First-principles data

## additional Ru atom in organosilicate glass (SiCOH) with a 25% fraction of CH₂ bridging groups, q = +2, EF = Eg/2 above the VBM, average of the lowest-energy sites of all cells
PBEsol on r2SCAN geometries results
remark: not checked against measurements; the glass is a bond-switching model
heat of solution relative to bulk Ru: 8.63 eV
dissolution energy with respect to a free Ru atom: 0.86 eV

## Mo₃Al (space group Pm3̄n), substitutional nickel on the molybdenum site
LAK + defect scattering theory results
remark: not checked against measurements
specific residual resistivity (dilute limit): 50.4 μΩ cm per at.%

## oxygen vacancy in Pt(111)/a-HfO₂/Pt(111) stack, in a-HfO₂, 5.6 Å from the outermost atomic plane of the electrode at interface 1, coordinated by 3 Hf, 9.9×10¹³ cm⁻²
HSE06 results
remark: one site in one model; only metastable here; run without spin
defect charge state in electronic equilibrium with the electrode: 2 e
change in the electrode's Bader electron count caused by the defect: 0.92
shortest distance across the vacancy, Hf-Hf: 3.36 Å

## aqueous cleavage of the Si-C bond of Si(OH)3-CH2NH2 (a cluster model of a low-k film, as made or after a plasma) by F⁻, with 3 extra explicit water molecules and 1 M etchant, via an associative route
LC-ωPBE-D3(BJ)/SMD//B3LYP-D4 results
remark: this method missed its lab check; the change with temperature is unreliable
log₁₀(k_TST/s⁻¹) per bond (80 °C, [etchant] = 1 M): -7.5

## RuSi (space group Pm3̄m), silicon self-interstitial
PBEsol + dilute-defect thermodynamics results
remark: not checked against measurements; may not be converged with the cell's size
E_f,eff (low T, stoichiometric composition): 6.66 eV

## zincblende Al₀.₆₇Sc₀.₃₃N with 12.5% In cation substitution, no applied stress, one SQS realization with cell contents Al₂₆Sc₁₆In₆N₄₈
LDA results
remark: not checked against measurements
lattice constant a: 4.566 Å

## C11b WSi₂(110)/C11b WSi₂(110) interface containing 7.1 × 10¹⁴ O atoms/cm², layers listed bottom to top, close-packed directions aligned
LAK + Landauer transport results
remark: the same calculation in r2SCAN missed its lab check on sharp joins of pure metals; an idealized interface; sensitive to the cell, as the crystal has few channels; a lower structure may exist
areal resistance: 12.1 fΩ m²
electron reflection coefficient R (mean): 61.1 %
ballistic Landauer conductance per unit area: 0.05026 ×10¹⁵ S/m²

## Al, substitutional vanadium impurity
r²SCAN results
remark: the same calculation in PBEsol missed its lab check
relaxation volume ΔV_rel: -3.0 Å³
slope of the defect formation energy versus biaxial strain in the (111) plane (tensile positive): 20 meV/%
strain derivative of the defect formation energy under uniaxial tension along [100]: 6 meV/%

## oxygen vacancy in amorphous InGaZnO₄, sample #1, 168 atoms
r²SCAN results
remark: a learned potential made the glass; not checked against measurements
mean ΔE over all O sites (local relaxation only, reference: most stable form found), charge +2: 1.65 eV
standard deviation of the energy among all O sites at charge state +2 after local relaxation only: 0.68 eV

## Ge_2O≡Ge dangling bond near the Ge(001)/Al₂O₃ interface, 0.2 Å above the lower Ge(001)/Al₂O₃ interface, in the Ge, interface 2
HSE06 results
remark: one site in one model
net spin moment, q = -1: 0.00 Bohr magnetons
nearest-neighbor distance of the Ge atom, to O, charge state -1: 1.851 Å
q_IAO(Ge), charge state -1: 0.53 e

## Ni(PF₃)₂(ads) → Ni(PF₃)(ads) + PF₃(ads) on mixed-terminated (Al/Ni) NiAl(110)
RPBE//rev-vdW-DF2 results
energy barrier for the surface reaction from the adsorbed initial state: 0.56 eV

## amorphous SiO2 with one OH group to six Si (modelled as Si36O75H6), reaction Si-O + HCl → Si-Cl + H-O of one molecule with one Si-O bond, at one 1.64 Å bond picked as typical, with the attacked Si bonded to 4 O, and the leaving O to 2 Si at an angle of 132° to the bond, at the transition state
r2SCAN+rVV10 results
remark: the glass is a bond-switching model; the highest of 2 saddles
partial-Hessian imaginary frequency (remaining host atoms fixed): 722 1/cm
r(Si_attacked–O_leaving): 1.72 Å
distance between the attacked Si and the Cl of the molecule: 2.58 Å
distance d(Cl–H) between the molecule's Cl and the H being transferred: 1.64 Å
separation between the departing oxygen and the hydrogen being transferred: 1.17 Å

## Fe (space group Im3̄m), substitutional Mn (Fe site) at the 1/2⟨111⟩ dislocation of screw character, slip vector 1/2⟨111⟩, line sense along ⟨111⟩, one defect per 7.4 Å of dislocation length
RPBE results
distance between Mn and its closest neighboring atom in the bulk: 2.49 Å
Löwdin charge of Mn in the bulk: 0.31 e

## the reaction 3 Rh(acac)(CO)2(g) + 4 SiH3CH3(g) → Rh3Si4(s) + 3 CH3CCH(g) + 3 CH2CO(g) + 9 CO(g) + 12 H2(g) + CH3(g), acac: acetylacetonate
ωB97M(2) with measured sublimation enthalpies and rev-vdW-DF2's formation energy of the solid results
remark: the same calculation in ωB97M-V missed its lab check
ΔH_298K for the reaction: 13.17 eV

## interstitial O in amorphous Ga2O3, at a site where it rests at charge 0 as a peroxide ion, with O bonded to Ga at 1.93 Å, Ga at 2.05 Å, and O bonded to Ga at 1.85 Å, Ga at 2.02 Å
HSE06 results
remark: a learned potential made the glass; not checked against measurements, and a related check on crystals missed; a single hole may be bound too weakly; one site in one model
(0/1−) level's depth below the conduction band minimum: 1.44 eV
(1−/2−) level's depth below the conduction band minimum: 2.19 eV
(0/1−) level relative to the valence band maximum: 2.22 eV
(1−/2−) level relative to the valence band maximum: 1.47 eV

## Be–Ta pair (neutral atoms, isolated), lowest electronic state found, head-on collision, vs. center-of-mass energy
scalar-relativistic PBE0 results
remark: not checked against measurements; lacks spin-orbit coupling, which matters here
apsis of the collision at 1 eV: 1.763 Å
apsis of the collision at 3 eV: 1.575 Å
apsis of the collision at 10 eV: 1.295 Å
apsis of the collision at 30 eV: 1.039 Å
apsis of the collision at 100 eV: 0.791 Å

## CaZrO₃ in its ilmenite form, unstressed R3̄ structure
HSE06 on r2SCAN+rVV10 geometries results
remark: not checked against measurements; the ilmenite-type cell's phonons weren't tested
computed VBM–CBM gap: 6.61 eV

## GaAs, substitutional bismuth on the arsenic site, neutral, defect concentration 1 × 10²⁰ cm⁻³
PBEsol (partly with r2SCAN force constants) + T-matrix and Boltzmann transport results
remark: the same calculation in r2SCAN missed its lab check
lattice thermal conductivity κL at 300 K for a boundary mean free path of 20 nm: 4.95 W m-1 K-1
lattice thermal conductivity κL at 300 K for a boundary mean free path of 100 nm: 9.16 W m-1 K-1
lattice thermal conductivity κL at 300 K for a boundary mean free path of 1000 nm: 14.7 W m-1 K-1

## Cu₃Al (space group Pmmn), copper self-interstitial, near-⟨10-1⟩ Cu-Cu split interstitial at the Cu site, cell setting with a < b
RPBE + dilute-defect thermodynamics results
remark: not checked against measurements
apparent defect formation energy at 300 °C, stoichiometric composition: 2.90 eV
E_f^eff (300 °C, 0.2 at.% excess Al): 2.96 eV
E_f^eff (300 °C, 0.2 at.% excess Cu): 2.84 eV

## GaN, substitutional calcium on the gallium site, net magnetization 1 μB (q = 0), 0 μB (q = -1)
HISS results
mass-weighted lattice relaxation ΔQ between the 0 and -1 charge states: 2.01 amu^½ Å
ΔR_max between charge states 0 and -1: 0.13 Å

## 8-formula-unit anatase TiO₂ supercell with 7 Ge substituted for Ti, one quasi-random arrangement, no external stress, P4̄2m space group, axes of the anatase parent cell with a ≤ b, single-domain fixed-cell response at 0 K
LDA results
remark: the same calculation in r2SCAN+rVV10 missed its lab check
relative permittivity εr in the b direction from the D–E chord between ±1 MV/cm: 13.5
b-axis polarization induced by an electric field of 1 MV/cm: 1.11 μC/cm²
energy-storage density W at E = 1 MV/cm (E ∥ b): 0.55 J/cm³

## SiMe3F adsorbed on Si(111), with one H on each top Si atom, associative (non-dissociative) adsorption at 0.87 nm⁻²
HSE06-D3//r2SCAN+rVV10 results
remark: not checked against measurements
ΔE_ads (negative means binding): -0.37 eV

## Cr at the Cu(111)/β-Si₃N₄(0001) coincidence interface, 0.50 nm² of interface per solute atom, surface cell ratio 9:1, relative rotation 0°, residual Si₃N₄ strain -0.3% / -0.3%
PBEsol results
remark: the same calculation in r2SCAN missed its lab check; an idealized interface, with no sites tried inside the Si3N4; the conductor would break within itself first; the fracture surfaces are metastable; includes a transfer of charge that parted faces wouldn't have
Rice-Wang strengthening energy per solute atom (positive = strengthening, negative = embrittling), solute remaining on the Si₃N₄ surface: -0.24 eV

## TiAl3 (space group I4/mmm), Cl trapped at a vacancy of Ti
RPBE on rescaled r2SCAN geometries results
remark: not checked against measurements
base-10 logarithm of the number of vacancies per host atom needed to bind half of the chlorine atoms at 100 °C: -42.6
base-10 logarithm of the number of vacancies per host atom needed to bind half of the chlorine atoms at 400 °C: -24.1
base-10 logarithm of the number of vacancies per host atom needed to bind half of the chlorine atoms at 800 °C: -15.5